{"formula": "triclinic K4ICl7", "sg": "No. 1", "xc": "MS0", "remark": "doubtful: it includes the strain energy of another functional's geometry", "mixing enthalpy with respect to C2/m KCl2 and C2/m KI2 [meV/atom]": 61.24}